First-principles data

Cu2ScAlO4 (P-3m1) | DFT (r2SCAN) | lowest zone-center optical phonon frequency (negative if imaginary) 62.06 cm^-1
ScAg2 (P6/mmm), at a pressure of 3 GPa | SevenNet-0 (machine-learned potential) | lowest zone-center optical phonon frequency (negative if imaginary) -41.16 cm^-1
Sn2CuO3 (Cmm2) | SevenNet-0 (machine-learned potential) | lowest zone-center optical phonon frequency (negative if imaginary) 49.51 cm^-1
Al6PAs5 (P3m1) | PET-OMAD-S (machine-learned potential) | lowest zone-center optical phonon frequency (negative if imaginary) 44.07 cm^-1
2H-SnS2 (P-3m1), -1% biaxial strain in the (0001) plane | vdW-DF-cx | lowest zone-center optical phonon frequency (negative if imaginary) 204.9 cm^-1
WCo2 (P-3m1) | DFT (LDA) | lowest zone-center optical phonon frequency (negative if imaginary) 62.75 cm^-1
In4Al2P3Sb3 (P3m1) | MACE-MPA-0 (machine-learned potential) | lowest zone-center optical phonon frequency (negative if imaginary) 25.86 cm^-1
W2Mo (P-3m1), +0.75% biaxial strain parallel to (0001) | PET-MAD-S 1.6 (machine-learned potential) | lowest zone-center optical phonon frequency (negative if imaginary) 156.4 cm^-1
CdSnCu2O4 (Imm2) | MACE-MPA-0 (machine-learned potential) (remark: not the ground state) | lowest zone-center optical phonon frequency (negative if imaginary) 44.56 cm^-1
InTe (R3m) | PBE+D3 | lowest zone-center optical phonon frequency (negative if imaginary) 35.88 cm^-1
Al3PAsSb (P3m1), [0001], [11-20] shear strain component = +2.25% | DFT-PBEsol | lowest zone-center optical phonon frequency (negative if imaginary) 50.99 cm^-1
LaLuO3 (P3m1) | DFT-PBE | lowest zone-center optical phonon frequency (negative if imaginary) 93.94 cm^-1 | average ε∞ 4.498
InGa2N3 (I-4m2) | GFN1-xTB (tight binding) | lowest zone-center optical phonon frequency (negative if imaginary) 89.21 cm^-1
LaSnPd2 (P4/mmm) | DFT-PBE | lowest zone-center optical phonon frequency (negative if imaginary) -31.61 cm^-1
ScGaAl2O6 (R3), +1.5% biaxial strain parallel to (0001) | CHGNet 0.3.0 (machine-learned potential) | lowest zone-center optical phonon frequency (negative if imaginary) 156.2 cm^-1
aktashite (Cu6Hg3As4S12), +3% strain along the [0001] axis, no transverse cell relaxation | DFT-PBEsol | lowest zone-center optical phonon frequency (negative if imaginary) 36.99 cm^-1
ordered HgS0.5Se0.5 (P3m1) | PET-OMat-S (machine-learned potential) | lowest zone-center optical phonon frequency (negative if imaginary) 20.50 cm^-1
PbSnSTe (Pmmn), +2.4% [001] uniaxial strain | PET-OMat-S (machine-learned potential) | lowest zone-center optical phonon frequency (negative if imaginary) -40.09 cm^-1
CdYPd (P-62m) | SevenNet-0 (machine-learned potential) | lowest zone-center optical phonon frequency (negative if imaginary) 48.67 cm^-1
ordered Mg0.2Hg0.2Zn0.6S (R3m) | PET-MAD-S 1.6 (machine-learned potential) | lowest zone-center optical phonon frequency (negative if imaginary) 25.18 cm^-1
K3TaO8 (I-42m), -0.75% biaxial strain parallel to (001) | DFT-PBEsol | lowest zone-center optical phonon frequency (negative if imaginary) 25.81 cm^-1 | average ε∞ 2.755 | mean long-wavelength refractive index 1.660 | birefringence (ne − no) 0.011
PtCoGeSi (Pmc21) | SevenNet-0 (machine-learned potential) | lowest zone-center optical phonon frequency (negative if imaginary) 64.47 cm^-1
zinc-blende BP (F-43m), ε_biax = +3% in the (001) plane, all other strains zero | DFT (LDA) | lowest zone-center optical phonon frequency (negative if imaginary) 777.7 cm^-1
Ru4Pb3Si (R3) | PET-MAD-S 1.6 (machine-learned potential) | lowest zone-center optical phonon frequency (negative if imaginary) 64.63 cm^-1
CuAu-type NaBi, at a pressure of 1 GPa | DFT-PBEsol | lowest zone-center optical phonon frequency (negative if imaginary) 110.0 cm^-1
Ta3Mo2VC6 (Pm) | SevenNet-0 (machine-learned potential) | lowest zone-center optical phonon frequency (negative if imaginary) -36.81 cm^-1
2H delafossite AgCoO2 | SevenNet-0 (machine-learned potential) | lowest zone-center optical phonon frequency (negative if imaginary) 37.13 cm^-1
ThSbTe (P4/nmm) | PET-OMat-S (machine-learned potential) | lowest zone-center optical phonon frequency (negative if imaginary) 53.88 cm^-1
MnCdSn2O6 (R3) | MACE-MPA-0 (machine-learned potential) | lowest zone-center optical phonon frequency (negative if imaginary) 110.6 cm^-1
Heusler Co2MnSi (Fm-3m) | MACE-MPA-0 (machine-learned potential) | lowest zone-center optical phonon frequency (negative if imaginary) 230.1 cm^-1
ordered MgS0.5Se0.25Te0.25 (R3m) | PET-OMAD-S (machine-learned potential) | lowest zone-center optical phonon frequency (negative if imaginary) 30.83 cm^-1
InCuSc2O4 (P-6m2) | DFT (r2SCAN) | lowest zone-center optical phonon frequency (negative if imaginary) 47.94 cm^-1